Relaxed structures from a DFT study of interstitial C at the prismatic ⟨a⟩ edge dislocation in Co (P63/mmc)

They can include metastable forms and reference structures, such as a clean host or a free molecule. Learned potentials proposed many of the starting structures, and made any amorphous part.

The defect in the dipole's cell (CCo648, net moment 1070.8 μB), relaxed in RPBE with the first 426 atoms held:
649
Lattice="34.2018 0 0 1.196 26.1624 0 0 0 8.156" pbc="T T T"
Co 15.282 1.448 0.001
Co 2.027 1.491 0.001
Co 4.681 1.609 0.001
Co 12.645 1.569 0.001
Co 7.336 1.68 0.001
Co 10.004 1.654 0.001
Co 19.279 3.416 0.001
Co 32.184 3.433 0.001
Co 0.604 3.548 0.001
Co 16.681 3.523 0.001
Co 14.055 3.643 0.001
Co 3.256 3.677 0.001
Co 5.948 3.788 0.001
Co 8.689 3.794 0.001
Co 11.393 3.764 0.001
Co 20.625 5.539 0.001
Co 23.17 5.476 0.001
Co 25.712 5.454 0
Co 28.258 5.478 0
Co 30.814 5.542 0
Co 18.069 5.632 0.001
Co 33.387 5.639 0
Co 15.489 5.74 0.001
Co 1.791 5.756 0
Co 4.462 5.893 0
Co 12.86 5.859 0.001
Co 7.307 5.96 0.001
Co 10.089 5.976 0.001
Co 24.451 7.643 0
Co 26.961 7.641 0
Co 21.945 7.691 0.001
Co 29.471 7.686 0
Co 19.448 7.778 0.001
Co 31.973 7.774 0
Co 16.964 7.889 0.001
Co 34.456 7.896 0.001
Co 14.511 8.026 0.001
Co 2.693 8.055 0.001
Co 12.108 8.194 0.001
Co 5.075 8.252 0.001
Co 7.418 8.374 0.002
Co 9.756 8.363 0.001
Co 25.699 9.824 0
Co 28.177 9.848 0
Co 20.755 9.941 0.001
Co 23.222 9.857 0
Co 30.647 9.928 0
Co 33.101 10.05 0.001
Co 18.301 10.056 0.001
Co 1.332 10.203 0.001
Co 15.864 10.191 0.001
Co 13.442 10.341 0.001
Co 3.75 10.373 0.001
Co 6.172 10.517 0.001
Co 11.025 10.488 0.001
Co 8.597 10.565 0.001
Co 22.016 12.106 0.001
Co 19.579 12.227 0.001
Co 31.811 12.207 0.001
Co 17.148 12.363 0.001
Co 34.24 12.359 0.001
Co 2.466 12.515 0.001
Co 14.72 12.501 0.001
Co 4.905 12.645 0.001
Co 12.286 12.629 0.001
Co 7.365 12.718 0.001
Co 9.833 12.71 0.001
Co 18.404 14.535 0.001
Co 1.202 14.665 0.001
Co 15.973 14.668 0.001
Co 3.648 14.791 0.001
Co 13.531 14.785 0.001
Co 6.114 14.875 0.001
Co 8.594 14.902 0.001
Co 11.071 14.87 0.001
Co 17.246 16.829 0.001
Co 2.369 16.935 0.001
Co 14.794 16.94 0.001
Co 4.845 17.024 0.001
Co 12.322 17.026 0.001
Co 7.337 17.072 0.001
Co 9.833 17.072 0.001
Co 16.109 19.079 0.001
Co 3.535 19.158 0.001
Co 6.054 19.223 0.001
Co 8.577 19.248 0.001
Co 11.097 19.229 0.001
Co 13.61 19.169 0.001
Co 4.732 21.344 0.001
Co 14.95 21.284 0.001
Co 7.291 21.399 0.001
Co 9.845 21.406 0.001
Co 12.396 21.365 0.001
Co 3.377 23.429 0.001
Co 16.319 23.366 0.001
Co 5.975 23.517 0.001
Co 11.141 23.542 0.001
Co 13.726 23.47 0.001
Co 8.561 23.56 0.001
Co 17.711 25.425 0.001
Co 15.089 25.548 0.001
Co 4.62 25.599 0.001
Co 12.473 25.646 0.001
Co 7.243 25.683 0.001
Co 9.857 25.705 0.001
Co 16.566 0.744 2.04
Co 0.731 0.806 2.04
Co 3.376 0.924 2.04
Co 13.939 0.867 2.04
Co 6.025 1.021 2.04
Co 8.662 1.047 2.04
Co 11.309 0.97 2.04
Co 17.96 2.802 2.04
Co 33.513 2.845 2.04
Co 15.352 2.922 2.04
Co 1.942 2.969 2.04
Co 12.724 3.042 2.04
Co 4.597 3.087 2.04
Co 10.064 3.137 2.04
Co 7.308 3.195 2.04
Co 21.884 4.802 2.04
Co 29.547 4.817 2.04
Co 19.329 4.884 2.04
Co 32.116 4.905 2.04
Co 0.498 5.011 2.04
Co 16.766 4.986 2.04
Co 3.113 5.12 2.04
Co 14.178 5.092 2.04
Co 5.794 5.2 2.04
Co 8.76 5.176 2.04
Co 11.54 5.184 2.04
Co 23.183 6.936 2.039
Co 25.704 6.915 2.039
Co 28.227 6.94 2.039
Co 20.671 6.998 2.04
Co 30.746 7.003 2.039
Co 18.172 7.089 2.04
Co 33.251 7.098 2.04
Co 1.523 7.213 2.04
Co 15.695 7.195 2.04
Co 3.937 7.349 2.04
Co 13.263 7.314 2.04
Co 10.896 7.438 2.04
Co 6.281 7.463 2.041
Co 8.582 7.479 2.041
Co 21.96 9.141 2.04
Co 24.448 9.093 2.039
Co 26.944 9.091 2.039
Co 29.437 9.137 2.039
Co 19.489 9.227 2.04
Co 31.914 9.225 2.04
Co 17.037 9.339 2.04
Co 34.367 9.346 2.04
Co 2.593 9.495 2.04
Co 14.605 9.47 2.04
Co 12.192 9.616 2.04
Co 5.001 9.655 2.04
Co 9.791 9.741 2.04
Co 7.399 9.761 2.041
Co 23.212 11.297 2.04
Co 25.688 11.263 2.039
Co 28.169 11.288 2.039
Co 20.752 11.383 2.04
Co 30.635 11.369 2.039
Co 18.31 11.501 2.04
Co 33.081 11.494 2.04
Co 1.31 11.644 2.04
Co 15.879 11.634 2.04
Co 3.734 11.798 2.04
Co 13.454 11.774 2.04
Co 6.161 11.919 2.04
Co 11.028 11.897 2.04
Co 8.596 11.958 2.04
Co 19.564 13.668 2.04
Co 17.136 13.806 2.04
Co 34.246 13.8 2.04
Co 14.705 13.942 2.04
Co 2.472 13.952 2.04
Co 4.911 14.076 2.04
Co 7.362 14.142 2.04
Co 9.819 14.136 2.04
Co 12.267 14.062 2.04
Co 18.42 15.979 2.04
Co 15.982 16.112 2.04
Co 3.635 16.233 2.04
Co 13.528 16.227 2.04
Co 6.105 16.314 2.04
Co 8.584 16.34 2.04
Co 11.061 16.309 2.04
Co 17.318 18.279 2.04
Co 2.308 18.386 2.04
Co 14.834 18.39 2.04
Co 4.811 18.475 2.04
Co 7.321 18.523 2.04
Co 9.83 18.522 2.04
Co 12.336 18.475 2.04
Co 16.21 20.536 2.04
Co 3.465 20.619 2.04
Co 13.654 20.628 2.04
Co 6.022 20.685 2.04
Co 8.568 20.71 2.04
Co 11.11 20.689 2.04
Co 4.695 22.818 2.04
Co 12.416 22.836 2.04
Co 14.999 22.752 2.04
Co 7.276 22.873 2.04
Co 9.846 22.879 2.04
Co 16.37 24.843 2.04
Co 3.33 24.912 2.04
Co 5.953 25.005 2.04
Co 8.555 25.049 2.04
Co 11.148 25.03 2.04
Co 13.756 24.95 2.04
Co 15.282 1.448 4.079
Co 2.027 1.491 4.079
Co 4.681 1.609 4.079
Co 12.645 1.569 4.079
Co 7.336 1.68 4.079
Co 10.004 1.654 4.079
Co 19.279 3.416 4.079
Co 32.184 3.433 4.079
Co 0.604 3.548 4.078
Co 16.681 3.523 4.079
Co 14.055 3.643 4.079
Co 3.256 3.677 4.079
Co 5.948 3.788 4.079
Co 8.689 3.794 4.079
Co 11.393 3.764 4.079
Co 20.625 5.539 4.079
Co 23.17 5.476 4.079
Co 25.712 5.454 4.078
Co 28.258 5.478 4.078
Co 30.814 5.542 4.078
Co 18.069 5.632 4.079
Co 33.387 5.639 4.078
Co 15.489 5.74 4.079
Co 1.791 5.756 4.078
Co 4.462 5.893 4.078
Co 12.86 5.859 4.079
Co 7.307 5.96 4.079
Co 10.089 5.976 4.079
Co 24.451 7.643 4.078
Co 26.961 7.641 4.078
Co 21.945 7.691 4.079
Co 29.471 7.686 4.078
Co 19.448 7.778 4.079
Co 31.973 7.774 4.078
Co 16.964 7.889 4.079
Co 34.456 7.897 4.079
Co 14.511 8.026 4.079
Co 2.693 8.055 4.079
Co 12.108 8.194 4.079
Co 5.075 8.252 4.079
Co 7.418 8.374 4.08
Co 9.756 8.363 4.079
Co 25.699 9.824 4.078
Co 28.177 9.848 4.078
Co 20.755 9.941 4.079
Co 23.222 9.857 4.078
Co 30.647 9.928 4.078
Co 33.101 10.05 4.079
Co 18.301 10.056 4.079
Co 1.332 10.203 4.079
Co 15.864 10.191 4.079
Co 13.442 10.341 4.079
Co 3.75 10.373 4.079
Co 6.172 10.517 4.079
Co 11.025 10.488 4.079
Co 8.597 10.565 4.079
Co 22.016 12.106 4.079
Co 19.579 12.227 4.079
Co 31.811 12.207 4.079
Co 17.148 12.363 4.079
Co 34.24 12.359 4.079
Co 2.466 12.515 4.079
Co 14.72 12.501 4.079
Co 4.905 12.645 4.079
Co 12.286 12.629 4.079
Co 7.365 12.718 4.079
Co 9.833 12.71 4.079
Co 18.404 14.535 4.079
Co 1.202 14.665 4.079
Co 15.973 14.668 4.079
Co 3.648 14.791 4.079
Co 13.531 14.785 4.079
Co 6.114 14.875 4.079
Co 8.594 14.902 4.079
Co 11.071 14.87 4.079
Co 17.246 16.829 4.079
Co 2.369 16.935 4.079
Co 14.794 16.94 4.079
Co 4.845 17.024 4.079
Co 12.322 17.026 4.079
Co 7.337 17.072 4.079
Co 9.833 17.072 4.079
Co 16.109 19.079 4.079
Co 3.535 19.158 4.079
Co 6.054 19.223 4.079
Co 8.577 19.248 4.079
Co 11.097 19.229 4.079
Co 13.61 19.169 4.079
Co 4.732 21.344 4.079
Co 14.95 21.284 4.079
Co 7.291 21.399 4.079
Co 9.845 21.406 4.079
Co 12.396 21.365 4.079
Co 3.377 23.429 4.079
Co 16.319 23.366 4.079
Co 5.975 23.517 4.079
Co 11.141 23.542 4.079
Co 13.726 23.47 4.079
Co 8.561 23.56 4.079
Co 17.711 25.425 4.079
Co 15.089 25.548 4.079
Co 4.62 25.599 4.079
Co 12.473 25.646 4.079
Co 7.243 25.683 4.079
Co 9.857 25.705 4.079
Co 16.566 0.744 6.118
Co 0.731 0.806 6.118
Co 3.376 0.924 6.118
Co 13.939 0.867 6.118
Co 6.025 1.021 6.118
Co 8.662 1.047 6.118
Co 11.309 0.97 6.118
Co 17.96 2.802 6.118
Co 33.513 2.845 6.118
Co 15.352 2.922 6.118
Co 1.942 2.969 6.118
Co 12.724 3.042 6.118
Co 4.597 3.087 6.118
Co 10.064 3.137 6.118
Co 7.308 3.195 6.118
Co 21.884 4.802 6.118
Co 29.547 4.817 6.118
Co 19.329 4.884 6.118
Co 32.116 4.905 6.118
Co 0.498 5.011 6.118
Co 16.766 4.986 6.118
Co 3.113 5.12 6.118
Co 14.178 5.092 6.118
Co 5.794 5.2 6.118
Co 8.76 5.176 6.118
Co 11.54 5.184 6.118
Co 23.183 6.936 6.117
Co 25.704 6.915 6.117
Co 28.227 6.94 6.117
Co 20.671 6.998 6.118
Co 30.746 7.003 6.117
Co 18.172 7.089 6.118
Co 33.251 7.098 6.118
Co 1.523 7.213 6.118
Co 15.695 7.195 6.118
Co 3.937 7.349 6.118
Co 13.263 7.314 6.118
Co 10.896 7.438 6.118
Co 6.281 7.463 6.119
Co 8.582 7.479 6.119
Co 21.96 9.141 6.118
Co 24.448 9.093 6.117
Co 26.944 9.091 6.117
Co 29.437 9.137 6.117
Co 19.489 9.227 6.118
Co 31.914 9.225 6.118
Co 17.037 9.339 6.118
Co 34.367 9.346 6.118
Co 2.593 9.495 6.118
Co 14.605 9.47 6.118
Co 12.192 9.616 6.118
Co 5.001 9.655 6.118
Co 9.791 9.741 6.118
Co 7.399 9.761 6.119
Co 23.212 11.297 6.118
Co 25.688 11.263 6.117
Co 28.169 11.288 6.117
Co 20.752 11.383 6.118
Co 30.635 11.369 6.117
Co 18.31 11.501 6.118
Co 33.081 11.494 6.118
Co 1.31 11.644 6.118
Co 15.879 11.634 6.118
Co 3.734 11.798 6.118
Co 13.454 11.774 6.118
Co 6.161 11.919 6.118
Co 11.028 11.897 6.118
Co 8.596 11.958 6.118
Co 19.564 13.668 6.118
Co 17.136 13.806 6.118
Co 34.246 13.8 6.118
Co 14.705 13.942 6.118
Co 2.472 13.952 6.118
Co 4.911 14.076 6.118
Co 7.362 14.142 6.118
Co 9.819 14.136 6.118
Co 12.267 14.062 6.118
Co 18.42 15.979 6.118
Co 15.982 16.112 6.118
Co 3.635 16.233 6.118
Co 13.528 16.227 6.118
Co 6.105 16.314 6.118
Co 8.584 16.34 6.118
Co 11.061 16.309 6.118
Co 17.318 18.279 6.118
Co 2.308 18.386 6.118
Co 14.834 18.39 6.118
Co 4.811 18.475 6.118
Co 7.321 18.523 6.118
Co 9.83 18.522 6.118
Co 12.336 18.475 6.118
Co 16.21 20.536 6.118
Co 3.465 20.619 6.118
Co 13.654 20.628 6.118
Co 6.022 20.685 6.118
Co 8.568 20.71 6.118
Co 11.11 20.689 6.118
Co 4.695 22.818 6.118
Co 12.416 22.836 6.118
Co 14.999 22.752 6.118
Co 7.276 22.873 6.118
Co 9.846 22.879 6.118
Co 16.37 24.843 6.118
Co 3.33 24.912 6.118
Co 5.953 25.005 6.118
Co 8.555 25.049 6.118
Co 11.148 25.03 6.118
Co 13.756 24.95 6.118
Co 23.125 1.143 0.002
Co 25.721 1.116 0.004
Co 20.516 1.224 0.002
Co 28.324 1.158 0.001
Co 30.947 1.249 0.002
Co 17.903 1.329 0.001
Co 33.583 1.364 0.001
Co 21.862 3.333 0.002
Co 24.433 3.287 0.001
Co 27.002 3.291 0.001
Co 29.582 3.343 0.001
Co 24.463 12.027 0.001
Co 26.92 12.016 0
Co 29.373 12.079 0
Co 25.686 14.197 0.001
Co 28.125 14.23 0.001
Co 23.254 14.271 0.001
Co 20.829 14.398 0.001
Co 30.552 14.356 0
Co 32.975 14.514 0
Co 24.496 16.421 0
Co 26.89 16.369 0.002
Co 22.094 16.559 0
Co 19.68 16.7 0.001
Co 31.695 16.662 0
Co 34.121 16.813 0
Co 25.72 18.635 0.024
Co 23.401 18.729 -0.001
Co 28.016 18.653 0.02
Co 18.587 18.972 0.001
Co 1.034 19.064 0.001
Co 25.416 20.926 0.013
Co 28.492 20.924 0.006
Co 22.701 20.988 0.003
Co 31.175 21.042 0.002
Co 20.081 21.078 0.001
Co 17.507 21.183 0.001
Co 33.789 21.153 0.001
Co 2.166 21.258 0.001
Co 24.177 23.046 0.006
Co 21.533 23.136 0.001
Co 29.688 23.08 0.008
Co 32.34 23.194 0
Co 18.916 23.251 0.001
Co 34.969 23.319 0.001
Co 25.605 25.131 0.003
Co 28.244 25.145 0.003
Co 22.956 25.206 0.002
Co 30.9 25.238 0.003
Co 20.329 25.31 0.002
Co 33.547 25.357 0.002
Co 1.988 25.483 0.001
Co 26.94 23.025 0.067
Co 21.8 0.525 2.041
Co 24.418 0.455 2.043
Co 27.03 0.469 2.043
Co 19.184 0.627 2.04
Co 29.656 0.561 2.042
Co 32.291 0.682 2.04
Co 23.138 2.624 2.041
Co 25.717 2.601 2.042
Co 28.301 2.641 2.041
Co 20.551 2.701 2.04
Co 30.899 2.732 2.04
Co 24.436 4.758 2.04
Co 26.988 4.763 2.04
Co 26.917 13.441 2.039
Co 21.997 13.541 2.04
Co 24.448 13.455 2.04
Co 29.381 13.511 2.039
Co 31.821 13.642 2.04
Co 25.689 15.595 2.041
Co 28.118 15.635 2.04
Co 23.26 15.685 2.041
Co 20.844 15.833 2.039
Co 30.541 15.78 2.039
Co 32.957 15.954 2.039
Co 1.185 16.108 2.04
Co 24.54 17.805 2.038
Co 26.882 17.776 2.04
Co 29.229 17.891 2.032
Co 22.182 17.986 2.04
Co 19.775 18.146 2.04
Co 31.604 18.1 2.039
Co 34.035 18.262 2.039
Co 24.059 20.174 2.034
Co 29.861 20.249 2.031
Co 21.382 20.31 2.037
Co 18.775 20.426 2.039
Co 32.503 20.402 2.037
Co 35.099 20.522 2.039
Co 22.846 22.414 2.041
Co 25.522 22.351 2.042
Co 28.356 22.361 2.045
Co 20.206 22.529 2.04
Co 31.035 22.484 2.041
Co 17.592 22.646 2.04
Co 33.678 22.615 2.04
Co 2.095 22.729 2.04
Co 24.257 24.519 2.04
Co 21.619 24.607 2.039
Co 29.596 24.553 2.041
Co 18.991 24.724 2.04
Co 32.252 24.672 2.039
Co 34.898 24.8 2.04
Co 26.928 24.476 2.064
Co 26.939 20.213 2.159
Co 23.13 1.135 4.08
Co 25.721 1.105 4.081
Co 28.318 1.148 4.08
Co 20.516 1.225 4.08
Co 30.946 1.249 4.08
Co 17.902 1.329 4.079
Co 33.583 1.365 4.079
Co 21.864 3.331 4.079
Co 24.434 3.284 4.079
Co 27.001 3.287 4.079
Co 29.581 3.341 4.079
Co 24.463 12.028 4.078
Co 26.92 12.018 4.078
Co 29.373 12.08 4.078
Co 25.687 14.201 4.078
Co 28.124 14.233 4.077
Co 23.255 14.273 4.08
Co 20.83 14.399 4.079
Co 30.552 14.356 4.079
Co 32.975 14.515 4.079
Co 24.496 16.43 4.08
Co 26.891 16.387 4.083
Co 29.291 16.493 4.079
Co 22.095 16.561 4.078
Co 19.68 16.701 4.079
Co 31.696 16.663 4.077
Co 34.121 16.813 4.078
Co 23.407 18.733 4.073
Co 25.728 18.656 4.072
Co 28.025 18.657 4.057
Co 30.36 18.804 4.073
Co 21.027 18.859 4.08
Co 32.77 18.948 4.08
Co 18.587 18.972 4.079
Co 1.036 19.064 4.079
Co 25.282 20.939 4.059
Co 28.601 20.924 4.061
Co 22.67 20.989 4.077
Co 31.201 21.04 4.076
Co 20.075 21.079 4.079
Co 17.506 21.183 4.079
Co 33.793 21.153 4.078
Co 2.167 21.259 4.079
Co 26.938 22.882 4.051
Co 21.527 23.143 4.08
Co 24.162 23.056 4.08
Co 29.697 23.078 4.078
Co 32.344 23.199 4.08
Co 18.915 23.253 4.079
Co 34.97 23.32 4.079
Co 25.608 25.1 4.084
Co 28.24 25.112 4.084
Co 22.952 25.211 4.081
Co 30.901 25.238 4.081
Co 20.327 25.312 4.08
Co 33.549 25.359 4.08
Co 1.988 25.484 4.079
Co 26.95 20.139 5.889
Co 21.8 0.527 6.12
Co 24.417 0.458 6.119
Co 27.031 0.472 6.119
Co 19.185 0.627 6.118
Co 29.656 0.563 6.119
Co 32.291 0.682 6.118
Co 23.138 2.625 6.118
Co 25.717 2.601 6.118
Co 28.301 2.643 6.118
Co 20.551 2.702 6.118
Co 30.9 2.733 6.118
Co 24.436 4.758 6.117
Co 26.988 4.763 6.117
Co 26.917 13.441 6.117
Co 21.997 13.542 6.117
Co 24.447 13.454 6.117
Co 29.381 13.51 6.117
Co 31.821 13.643 6.117
Co 25.687 15.59 6.117
Co 28.12 15.63 6.116
Co 23.26 15.688 6.119
Co 20.844 15.834 6.117
Co 30.541 15.783 6.117
Co 32.956 15.955 6.117
Co 1.185 16.108 6.118
Co 24.547 17.812 6.121
Co 26.881 17.765 6.131
Co 29.218 17.904 6.117
Co 22.186 17.988 6.115
Co 19.776 18.146 6.117
Co 31.601 18.1 6.115
Co 34.034 18.262 6.117
Co 24.023 20.173 6.113
Co 21.378 20.312 6.12
Co 29.897 20.25 6.114
Co 18.774 20.426 6.118
Co 32.508 20.403 6.119
Co 35.101 20.522 6.118
Co 25.52 22.341 6.096
Co 22.853 22.417 6.115
Co 28.36 22.357 6.093
Co 20.204 22.53 6.119
Co 31.029 22.488 6.115
Co 17.592 22.647 6.118
Co 33.681 22.615 6.119
Co 2.096 22.729 6.118
Co 24.258 24.517 6.122
Co 26.928 24.488 6.104
Co 21.621 24.608 6.12
Co 29.597 24.55 6.122
Co 18.99 24.725 6.118
Co 32.25 24.673 6.12
Co 34.898 24.8 6.118
C 26.947 21.514 7.136
Co 29.288 16.492 8.153
Co 30.357 18.804 8.153
Co 21.026 18.856 8.155
Co 32.765 18.947 8.154
